With r2SCAN, we obtain for PdMg₂O₄ (Imma) a shortest Mg–O bond length of 1.93 Å and a shortest Pd–O bond length of 2.01 Å. Calculations on MnLi₅I₈ (Cmmm) with r²SCAN+U+rVV10 yield a shortest Mn–I bond length of 2.80 Å and a shortest Li–I bond length of 2.90 Å. With r2SCAN, we obtain for InAu₇Ca₂ (P4̄m2) a shortest Au–Au bond length of 2.67 Å, a shortest Au–In bond length of 2.85 Å and a shortest Ca–Au bond length of 3.10 Å. Calculations on Zn₃Ag₉La (C2/m) with r2SCAN yield a shortest Ag–Zn bond length of 2.63 Å, a shortest Zn–Zn bond length of 2.63 Å and a shortest La–Ag bond length of 3.33 Å. Calculations on ThAcTe₆ (Amm2) with r²SCAN+rVV10 yield a shortest Te–Te bond length of 3.17 Å, a shortest Th–Te bond length of 3.26 Å and a shortest Ac–Te bond length of 3.37 Å. Calculations on PtPd₃LaB (P6/mmm) with r2SCAN yield a shortest Pd–B bond length of 2.18 Å, a shortest Pd–Pt bond length of 2.80 Å, a shortest La–Pd bond length of 3.12 Å and a shortest La–Pt bond length of 3.16 Å. With r²SCAN+rVV10, we obtain for Hf₄GaSe₈ (R3̄m) a shortest Hf–Se bond length of 2.67 Å and a shortest Ga–Se bond length of 2.86 Å. Calculations on V2Ir3Al (P4/mmm) with r2SCAN yield a shortest Ir–Al bond length of 2.59 Å and a shortest V–Ir bond length of 2.64 Å. With r2SCAN, we obtain for GaIr₄La (P6/mmm) a shortest Ir–Ga bond length of 2.56 Å, a shortest Ir–Ir bond length of 2.61 Å, a shortest La–Ga bond length of 3.16 Å and a shortest La–Ir bond length of 3.16 Å. Calculations on ZnPt₃Ca₂Si₄ (P4̄m2) with r2SCAN yield a shortest Pt–Si bond length of 2.40 Å, a shortest Zn–Si bond length of 2.50 Å and a shortest Ca–Si bond length of 3.15 Å. Calculations on Fe₄NbTi (P3̄m1) with r2SCAN yield a shortest Fe–Fe bond length of 2.40 Å, a shortest Ti–Fe bond length of 2.79 Å and a shortest Nb–Fe bond length of 2.84 Å. With r²SCAN+U, we obtain for FeAsO₄ (Imma) a shortest As–O bond length of 1.65 Å and a shortest Fe–O bond length of 1.96 Å. With r2SCAN, we obtain for BiRhIrO6 (P42nm) a shortest Ir–O bond length of 1.96 Å, a shortest Rh–O bond length of 2.01 Å and a shortest Bi–O bond length of 2.16 Å. With r2SCAN, we obtain for Zn₄Mn (C2/m) a shortest Zn–Zn bond length of 2.58 Å and a shortest Mn–Zn bond length of 2.66 Å. Calculations on MnLuLiO₃ (Cmcm) with r²SCAN+U yield a shortest Li–O bond length of 1.87 Å, a shortest Mn–O bond length of 1.93 Å and a shortest Lu–O bond length of 2.25 Å. Calculations on PuLaNBr₃ (C2/m) with r²SCAN+rVV10 yield a shortest Pu–N bond length of 2.25 Å, a shortest La–N bond length of 2.48 Å, a shortest Pu–Br bond length of 2.99 Å and a shortest La–Br bond length of 3.02 Å. Calculations on Hg₂AgI (R3m) with r²SCAN+rVV10 yield a shortest Ag–Hg bond length of 2.82 Å and a shortest Ag–I bond length of 2.83 Å. Calculations on Bi₂AuY (P4/nmm) with r²SCAN+rVV10 yield a shortest Au–Bi bond length of 2.97 Å, a shortest Y–Au bond length of 3.22 Å and a shortest Bi–Bi bond length of 3.24 Å. Calculations on Zn₂CuCa₆ (Immm) with r2SCAN yield a shortest Zn–Zn bond length of 2.44 Å, a shortest Ca–Zn bond length of 3.02 Å and a shortest Ca–Cu bond length of 3.18 Å. Calculations on InRh₂P (Pmmn) with r2SCAN yield a shortest Rh–P bond length of 2.31 Å and a shortest Rh–In bond length of 2.84 Å. Calculations on C₃H₁₁ClNOP (P1̄) with r²SCAN+rVV10 yield a shortest H–N bond length of 1.04 Å, a shortest C–H bond length of 1.09 Å, a shortest P–O bond length of 1.50 Å and a shortest H–Cl bond length of 2.08 Å. With r²SCAN+rVV10, we obtain for IrCo₂La₆ (P3̄1m) a shortest La–Co bond length of 2.76 Å and a shortest La–Ir bond length of 2.85 Å. Calculations on ThCr2Si2-type Ni₂PrAs₂ with r2SCAN yield a shortest Ni–As bond length of 2.35 Å and a shortest Pr–As bond length of 3.20 Å. Calculations on ordered LaIn₀.₇₅Ga₀.₂₅ (P4/mmm) with r2SCAN yield a shortest La–Ga bond length of 3.30 Å and a shortest La–In bond length of 3.41 Å. With r2SCAN, we obtain for In₃Y₂Si₂ (C2/m) a shortest Si–Si bond length of 2.32 Å, a shortest In–Si bond length of 2.78 Å and a shortest Y–Si bond length of 2.99 Å. With r2SCAN, we obtain for HgRbCsF₆ (P3m1) a shortest Hg–F bond length of 2.08 Å, a shortest Cs–F bond length of 3.01 Å and a shortest Rb–F bond length of 3.04 Å. With r2SCAN, we obtain for InPaGe₂ (P4/mmm) a shortest In–Ge bond length of 3.04 Å and a shortest Pa–Ge bond length of 3.04 Å. Calculations on BaNiGa (P21/c) with r2SCAN yield a shortest Ni–Ga bond length of 2.33 Å and a shortest Ba–Ni bond length of 3.04 Å. Calculations on ZnPt₅Mg₂B₂ (P4/mbm) with r2SCAN yield a shortest Pt–B bond length of 2.22 Å, a shortest Mg–B bond length of 2.58 Å and a shortest Pt–Zn bond length of 2.62 Å. With r2SCAN, we obtain for InCuDy (P6̄2m) a shortest Cu–In bond length of 2.71 Å and a shortest Dy–Cu bond length of 2.97 Å. With r2SCAN, we obtain for In₇AuBa₂ (P4mm) a shortest Au–In bond length of 2.73 Å, a shortest In–In bond length of 2.85 Å and a shortest Ba–In bond length of 3.68 Å. With r2SCAN, we obtain for Zn₄PtPd₁₅ (P4/mmm) a shortest Pd–Pd bond length of 2.73 Å, a shortest Pd–Zn bond length of 2.73 Å and a shortest Pd–Pt bond length of 2.74 Å.